Fe3Ge4Ni [R3], (21-31) slab by r2SCAN => surface energy σ 1.16 J/m2
GeNb2V3 [R-3m], (20-25) slab by PBEsol => surface energy σ 2.71 J/m2
AlBMgO4 [Pnma], (011) slab by r2SCAN+rVV10 => surface energy σ 1.77 J/m2
L21 FeGaNi2, (211) slab by r2SCAN => surface energy σ 1.96 J/m2
AgInS2 (silver indium sulfide) [P3m1], (11-21) slab by r2SCAN => surface energy σ 0.45 J/m2
As3La4 [I-43d], (211) slab by r2SCAN => surface energy σ 0.91 J/m2
BaNdAgTe3 [Cmcm], (011) surface by r2SCAN+rVV10 => surface energy σ 0.50 J/m2
Cu3Ga4Mn9 [P4/mmm], (101) slab by r2SCAN => surface energy σ 1.46 J/m2
Po2V [C2/m], (10-1) slab by r2SCAN+rVV10 (remark: perhaps lowered by a distortion) => surface energy σ 0.54 J/m2
AlNiSb [F-43m], (100) slab, spin polarization neglected by r2SCAN => surface energy σ 1.09 J/m2
α-arsenic tritelluride [C2/m], (100) slab by r2SCAN => surface energy σ 0.07 J/m2
Ag4O12Sb3Ta [R3m], (21-31) slab by r2SCAN (remark: may be polar) => surface energy σ 1.22 J/m2